Calculated properties

- amorphous indium gallium zinc oxide with an atomic ratio of In:Ga:Zn = 1:3:6, Zn atom (bonded to 4 O at 1.90 to 2.08 Å), quenched structure 2, no defects: r2SCAN with semicore states (remark: such values missed their lab check; a learned potential made the glass) quadrupole coupling C_Q of ⁶⁷Zn 20.7 MHz
- the gas-phase reaction SiMe3(vinyl) → SiHMe3 + C2H2: PBE0-D3(BJ) magnitude of the transition state's imaginary frequency 585 cm-1, C-H distance in the transition state (breaking bond) 1.281 Å, Si-C distance in the transition state (breaking bond) 3.088 Å, Si-H distance in the transition state (forming bond) 1.677 Å
- gaseous SnH2, name: tin dihydride: PBE0-D3(BJ)//ωB97X-D3(BJ) (remark: not checked against measurements) vertical ionization energy 8.90 eV, adiabatic ionization energy (the cation is in loosely held pieces) 7.75 eV, vertical electron affinity 1.19 eV, adiabatic electron affinity 1.23 eV, anion vertical detachment energy 1.21 eV
- O-deficient, Be-doped monoclinic Hf0.5Zr0.5O2 (P21/c), 3.12% of cation sites holding Be and 1.56% of O sites empty for charge neutrality, polar-phase (001) in-plane lattice, ε∥ = +2%, this phase in its lowest-energy epitaxial orientation, single quasirandom Zr16Hf15BeO63 supercell: r2SCAN+rVV10 density 7.696 g/cm³, effective polar phonon frequency 350 cm-1
- clean (2 × 1) Si(001) surface, band of the wag of AsH2 bonded to Si (one mode per cell) at the reacting site after the step AsH3(g) → AsH2* + H* (at the two atoms of one dimer (bare Si and bare Si)), 2.4 nm² surface cell: rev-vdW-DF2 (remark: not checked against measurements; the product may have lower forms) infrared intensity (per cell, field normal to the surface) 4.7 km/mol
- amorphous TiO2 with 4.1 OH per nm², reaction O-[C3H9Si]* + Hf(NMe2)4 → O-Hf(NMe2)3* + [C3H9Si]NMe2 (Hf(NMe2)4 = tetrakis(dimethylamido)hafnium) at a full inhibitor layer of (dimethylamino)trimethylsilane (bound by SiMe3(NMe2) + H* → SiC3H9* + C2H7N; 3.4 per nm²), 1.46 nm² cell: HSE06-D3(BJ)//r2SCAN+rVV10 (remark: not checked against measurements; one patch of a glass that a learned potential made) reaction energy (from the separated reactants to the adsorbed products) -0.21 eV, reaction energy (from the separated reactants to the separated products) -0.52 eV
- amorphous InGaZnO4 of low density (5.53 g/cm³), In atom (bonded to 5 O; 3.84 Å from the defect) at an O vacancy holding two H (charge 0; as two H on metals; the missing O was bonded to 2 In, 1 Ga and 1 Zn; nearest metals Ga at 1.7 Å, Zn at 2.1 Å, In at 2.5 Å, In at 2.8 Å and Ga at 2.9 Å): LAK on r2SCAN geometries (remark: such values missed their lab check, which had only other elements; a learned potential made the glass) quadrupole coupling C_Q of ¹¹⁵In 321 MHz
- splitting of SiH3OC(CH3)(CHC(CH3)(O))* on Mo(111) into co-product adsorbates acetylacetonate (acac*) and SiH3*, acac: acetylacetonate: harmonic transition-state theory on r2SCAN+rVV10//rev-vdW-DF2 (remark: the same calculation in rev-vdW-DF2 missed its lab check on barriers; a lower, chelated state may have been missed; it probably has a faster way to split; only an estimate, as no saddle converged) log10 of the forward rate constant in s⁻¹ (200 °C) 11.7, log10 of the forward rate constant in s⁻¹ (300 °C) 11.9, log10 of the forward rate constant in s⁻¹ (400 °C) 12.0
- clean GaAs(110), reaction P (adatom) + As (top layer) → P (top layer) + As (adatom) (an adatom's exchange into the top layer), 1.35 nm² cell: RPBE//r2SCAN+rVV10 (remark: not checked against measurements) reaction energy -0.20 eV
- gaseous TiBr, name: titanium monobromide: ωB97M-V//ωB97X-D3(BJ) Ti 4s share of the extra electron's orbital in the relaxed anion 80 %, Ti 3d share of the extra electron's orbital in the relaxed anion 4 %, share of the extra electron's orbital in the relaxed anion that lies outside the free atoms' occupied shells 12 %, root-mean-square radius of the extra electron's orbital in the relaxed anion 2.5 Å
- surface dissociation step CH3C(O)CHC(CH2)O* + * → CH3C(O)CHCCH2* + O* on Al/Ir-terminated IrAl(110): optB88-vdW//rev-vdW-DF2 (remark: not checked against measurements) reaction energy (each species adsorbed separately) -0.06 eV
- amorphous SiO2 surface bearing 4.1 OH groups per nm², reaction C2H5O* + H2 → EtOH + H* at a full inhibitor layer of ethanol (bound by EtOH + OH* → C2H5O* + H2O; 3.4 per nm²), surface cell area 1.45 nm²: r2SCAN+rVV10 (remark: one patch of a glass that a learned potential made; the saddle covers only part of the step; the slab has a lower form) H-O distance at the transition state (a bond that the reaction forms) 1.13 Å, H-Si distance at the transition state (a bond that the reaction forms) 1.68 Å, H-H distance at the transition state (a bond that the reaction breaks) 1.15 Å, O-Si distance at the transition state (a bond that the reaction breaks) 1.80 Å, lower bound on the transition state's imaginary frequency 1149 cm-1, zero-point correction to the transition-state energy (relative to the separated reactants) 0.13 eV